DFT results

Formula & System & Theory & Remark & Result \\
\hline
(0001) face of beta-Si$_{3}$N$_{4}$ carrying 6.0 NH$_{2}$ and 6.0 NH groups per square nanometer & etch step (*N)SiF3 + CHF3(g) → *N(CHF2) + SiF4(g) (CHF3 breaking the last Si-N back bond; once the site has reacted with 2 HF), 1.50 nm² cell & r2SCAN+rVV10 & - & post-reaction outward dipole of the simulation cell minus that of the pre-reaction surface (any gas-phase product excluded) 0.04 e Å \\
Ge(100)-2×1 with the dangling bond of every dimer atom saturated by one F & etch step (*Ge)2(*GeF)GeF + MeOH(g) → (*Ge)2(*GeF)Ge(OCH3) + HF(g) (MeOH replacing F), 1.28 nm² cell & r2SCAN+rVV10 & - & μ$_{⊥}$(TS) − μ$_{⊥}$(initial surface) per cell, positive toward the vacuum 0.70 e Å; net charge on the reacting Ge atom at the transition state from Hirshfeld population analysis 0.21 e; net charge on the reacting F atom at the transition state from Hirshfeld population analysis -0.29 e; net charge on the reacting O atom at the transition state from Hirshfeld population analysis -0.11 e; net charge on the reacting H atom at the transition state from Hirshfeld population analysis 0.14 e; post-reaction outward dipole of the simulation cell minus that of the pre-reaction surface (any gas-phase product excluded) 0.37 e Å \\
α-cristobalite SiO2(101) with 4.9 single silanols per nm² & etch step (*O)SiF(CH3)2 + HF(g) + NH3(g) → *OH + NH3(g) + SiF2(CH3)2(g) (HF breaking the last Si-O back bond, with NH3 as the proton's relay), 1.63 nm² cell & r2SCAN+rVV10 & - & post-reaction outward dipole of the simulation cell minus that of the pre-reaction surface (any gas-phase product excluded) -0.34 e Å \\
F-terminated Si$_{0.5}$Ge$_{0.5}$(100)-(2×1) with one F per dimer atom & etch step F2(g) → F (on a further Si) + F (on the site's own Si), with the surface's Ge-Si and Si-Ge parted (the first reaction of F2 near the Si-Si back bond of (*Ge)(*Si)SiF2; once the site has reacted with 1 F2), at a site with one Si that starts bonded to F at 1.59, F at 1.59, Si at 2.34 and Ge at 2.38 Å, 1.22 nm² cell & r2SCAN+rVV10 & one random arrangement of the alloy; the saddle may be that of another motion & μ$_{⊥}$(TS) − μ$_{⊥}$(initial surface) per cell, positive toward the vacuum 0.04 e Å; net charge on the reacting Si atom at the transition state from Hirshfeld population analysis 0.34 e \\